{"compound": "LiTaO3", "space_group": "P-1, #2", "method": "r2SCAN", "principal EFG component Vzz at the Li site [×10²¹ V/m²]": 0.148, "quadrupole asymmetry parameter for lithium": 0.59, "magnitude of e²qQ/h at the Li site [MHz]": 0.143, "highest Li NQR frequency [MHz]": 0.076, "principal EFG component Vzz at the Ta site [×10²¹ V/m²]": 9.52, "quadrupole asymmetry parameter for tantalum": 0.33}
{"compound": "ScCrO3", "space_group": "P213", "method": "r2SCAN+U", "principal EFG component Vzz at the Sc site [×10²¹ V/m²]": -0.31, "quadrupole asymmetry parameter for scandium": 0.24, "magnitude of e²qQ/h at the Sc site [MHz]": 1.67, "highest Sc NQR frequency [MHz]": 0.356, "principal EFG component Vzz at the Cr site [×10²¹ V/m²]": -0.80, "quadrupole asymmetry parameter for chromium": 0.10}
{"compound": "CoMnO3", "space_group": "C2/m, #12", "method": "r2SCAN+U", "principal EFG component Vzz at the Co site [×10²¹ V/m²]": -9.64, "quadrupole asymmetry parameter for cobalt": 0.49, "magnitude of e²qQ/h at the Co site [MHz]": 97.9, "highest Co NQR frequency [MHz]": 20.5, "principal EFG component Vzz at the Mn site [×10²¹ V/m²]": -4.08, "quadrupole asymmetry parameter for manganese": 0.54}
{"compound": "La2MgNi3Ga4", "space_group": "P-4m2, #115", "method": "r2SCAN", "principal EFG component Vzz at the La site [×10²¹ V/m²]": 8.01, "quadrupole asymmetry parameter for lanthanum": 0.10, "magnitude of e²qQ/h at the La site [MHz]": 39.9, "highest La NQR frequency [MHz]": 8.54, "principal EFG component Vzz at the Mg site [×10²¹ V/m²]": -0.34, "quadrupole asymmetry parameter for magnesium": 0.00}
{"compound": "HfCuZn11", "space_group": "C2/m, #12", "method": "r2SCAN", "principal EFG component Vzz at the Hf site [×10²¹ V/m²]": -2.90, "quadrupole asymmetry parameter for hafnium": 0.33, "magnitude of e²qQ/h at the Hf site [MHz]": 236, "highest Hf NQR frequency [MHz]": 50.0, "principal EFG component Vzz at the Cu site [×10²¹ V/m²]": -1.02, "quadrupole asymmetry parameter for copper": 0.46}
{"compound": "Zr2CoNi3Si4", "space_group": "P-4m2, #115", "method": "r2SCAN", "principal EFG component Vzz at the Zr site [×10²¹ V/m²]": 3.51, "quadrupole asymmetry parameter for zirconium": 0.16, "magnitude of e²qQ/h at the Zr site [MHz]": 14.9, "highest Zr NQR frequency [MHz]": 4.45, "principal EFG component Vzz at the Co site [×10²¹ V/m²]": -2.35, "quadrupole asymmetry parameter for cobalt": 0.00}
{"compound": "Sr2NiAs2", "space_group": "C2/m, #12", "method": "r2SCAN", "principal EFG component Vzz at the Ni site [×10²¹ V/m²]": 1.91, "quadrupole asymmetry parameter for nickel": 0.99, "magnitude of e²qQ/h at the Ni site [MHz]": 7.50, "highest Ni NQR frequency [MHz]": 4.32}
{"compound": "YFe12B6", "space_group": "R-3m", "method": "r2SCAN", "principal EFG component Vzz at the Y site [×10²¹ V/m²]": -6.04, "quadrupole asymmetry parameter for yttrium": 0.00, "principal EFG component Vzz at the B site [×10²¹ V/m²]": 0.94, "quadrupole asymmetry parameter for boron": 0.52, "magnitude of e²qQ/h at the B site [MHz]": 0.925, "highest B NQR frequency [MHz]": 0.483}
{"compound": "PdAl6", "space_group": "Cmcm, #63", "method": "r2SCAN", "principal EFG component Vzz at the Pd site [×10²¹ V/m²]": -2.58, "quadrupole asymmetry parameter for palladium": 0.24, "magnitude of e²qQ/h at the Pd site [MHz]": 41.2, "highest Pd NQR frequency [MHz]": 12.2}
{"compound": "MnNi3Rh4", "space_group": "Pmma", "method": "r2SCAN", "principal EFG component Vzz at the Mn site [×10²¹ V/m²]": -0.91, "quadrupole asymmetry parameter for manganese": 0.41, "magnitude of e²qQ/h at the Mn site [MHz]": 7.30, "highest Mn NQR frequency [MHz]": 2.12}
{"compound": "C5H12ClN", "space_group": "P21/c, #14", "method": "r2SCAN+rVV10", "principal EFG component Vzz at the N site [×10²¹ V/m²]": -2.56, "quadrupole asymmetry parameter for nitrogen": 0.35, "magnitude of e²qQ/h at the N site [MHz]": 1.27, "highest N NQR frequency [MHz]": 1.06, "principal EFG component Vzz at the Cl site [×10²¹ V/m²]": 4.18, "quadrupole asymmetry parameter for chlorine": 0.17}
{"compound": "LaCo2AlC", "space_group": "Cmcm, #63", "method": "r2SCAN", "principal EFG component Vzz at the C site [×10²¹ V/m²]": -2.78, "quadrupole asymmetry parameter for carbon": 0.23}